At the B3LYP-D4/C-PCM level, the second intermediate in the aqueous cleavage of the Hf-O bond of Hf(OH)3-OY(OH)2(H2O) (a cluster model of doped or mixed HfO2) by HF with H3O⁺ (3 further explicit waters, etchant at 1 mol/L, its parts already together, a path on which the metal first binds the new group; at this point: with the bond whole and a new group other than water on the metal) shows a Hf-O distance (bond to the leaving group) of 2.592 Å, a Hf-F distance (new bond) of 2.024 Å and an angle between the new bond and the bond to the leaving group of 81 degrees.
At the scalar-relativistic MP2 level, an isolated neutral N–Y atom pair (lowest electronic state found, head-on collision, by centre-of-mass energy) (remark: not checked against measurements) shows a distance of closest approach (at 1 eV) of 1.360 Å, a distance of closest approach (at 3 eV) of 1.311 Å, a distance of closest approach (at 10 eV) of 1.197 Å, a distance of closest approach (at 30 eV) of 1.038 Å, a distance of closest approach (at 100 eV) of 0.831 Å and a distance of closest approach (at 300 eV) of 0.626 Å.
According to scalar-relativistic Hartree-Fock, an isolated pair of neutral Be and Ta atoms (lowest electronic state found, head-on collision, by centre-of-mass energy) (remark: not checked against measurements) has a distance of closest approach (at 300 eV) of 0.579 Å, a distance of closest approach (at 1000 eV) of 0.385 Å and a distance of closest approach (at 3000 eV) of 0.246 Å.
At the rev-vdW-DF2 level, the band of the O-H stretch of hydrogen-bonded OH bonded to Si (the 3rd highest in wavenumber of 3 such; one mode per cell) at the reacting site before the step O-H* + HfCl4 → O-HfCl3* + HCl on amorphous SiO2 with 4.1 OH/nm² (1.5 nm² cell) (remark: not checked against measurements; one small patch, and a learned potential made the glass) shows an infrared intensity (per cell, field normal to the surface) of 31 km/mol.
At the DFT (PBEsol) level, B at the (21-31) twin boundary in hcp Ru (one solute atom per 0.93 nm²) (remark: only its sign in r2SCAN was checked against measurements) shows a Rice-Wang change in the work of separation per solute atom (negative if embrittling) (solute left where the cleavage finds it) of 0.58 eV.
According to scalar-relativistic Hartree-Fock, an isolated pair of neutral H and Cr atoms (lowest electronic state found, spin-unrestricted) (remark: unlike r2SCAN's) has a net number of unpaired spins (0.4 Å apart) of 3, a net number of unpaired spins (0.45 Å apart) of 3, a net number of unpaired spins (0.5 Å apart) of 3, a net number of unpaired spins (0.6 Å apart) of 3 and a net number of unpaired spins (0.7 Å apart) of 3.
At the r²SCAN+rVV10 level, the band of the bend of OH bonded to Hf (one mode per cell) at the reacting site before the step OH* + EtSH → SEt* + H2O on hydroxyl-terminated monoclinic HfO2(-111) with 2.3 terminal and 2.3 bridged OH per nm² (1.3 nm² cell) (remark: such values missed their lab check in r2SCAN+rVV10) shows a harmonic wavenumber of 690 cm-1.
According to ωB97M-V/SMD//B3LYP-D4 with no outer waters, the aqueous [Si(C6H4O2)2(OH)]⁻ ion (trigonal bipyramidal, singlet, ligand bound by 4 phenolic O; ligand, in any protonation state: catecholate) has a lowest Wiberg bond order from Si to the ligand's phenolic O of 0.53, a highest Wiberg bond order from Si to the ligand's phenolic O of 0.62 and a Wiberg bond order from Si to hydroxide of 0.71.
According to DD-PBE0, oxygen vacancy (V_O) in amorphous gallium zinc oxide with Ga:Zn = 1:1 (162-atom sample no. 4, Fermi level at the conduction band minimum, against ½O2) (remark: a learned potential made the glass; not checked against measurements; corrected for the glass's own relaxation) has a formation energy at the most stable site (charge +2) of 4.17 eV and a formation energy at the most stable site (charge 0) of 2.91 eV.
According to r2SCAN meta-GGA, F_O in amorphous In-Ga-Zn-O (In:Ga:Zn = 1:3:2) (charge +1, as a fluoride ion, with F bonded to Ga at 1.98 Å, In at 2.24 Å, In at 2.29 Å) (remark: a learned potential made the glass) has a highest harmonic wavenumber of the defect's atoms, with the host held of 422 cm-1 and a Bader charge of that F of -0.79 e.
According to r²SCAN (VASP), nitrogen interstitial at an intrinsic-type stacking fault with (111) fault plane in Ag (Fm-3m, #225) has a Bader charge of N (on the lowest site in the fault) of -1.0 e, a shortest N-Ag distance (on the lowest site in the fault) of 2.204 Å, a Bader charge of N (far from the fault) of -1.0 e, a shortest N-Ag distance (far from the fault) of 2.203 Å and a relaxation volume (far from the fault) of 11.5 Å³.
According to transition-state theory on HSE06-D3(BJ)//r²SCAN+rVV10, the reaction O-H* + Ru(tmm)(CO)3 → O-Ru(CO)3(tmm·H)* (Ru(tmm)(CO)3 = tricarbonyl(trimethylenemethane)ruthenium) at a full inhibitor layer of butanethiol (bound by BuSH + OH* → C4H9S* + H2O; 3.0 per nm²), less one molecule per cell, on hydroxylated monoclinic ZrO2(-111) with 4.5 bridging OH nm⁻² (1.33 nm² cell, gas at 10 Pa) (remark: not checked against measurements; an unconfirmed saddle; other bonds change too; the product can fall back, so it assumes a further step that takes 1 s; with estimated vibrations) has a log10 of the net rate per site in s⁻¹, ignoring competing reactions (150 °C) of -11.1, a log10 of the net rate per site in s⁻¹, ignoring competing reactions (250 °C) of -11.6 and a log10 of the net rate per site in s⁻¹, ignoring competing reactions (350 °C) of -11.9.